## gaseous AlBr3(NHMe2), name: tribromo(dimethylamine)aluminium
ωB97M-V without VV10//ωB97X-D3(BJ) results
μ_tot: 6.49 D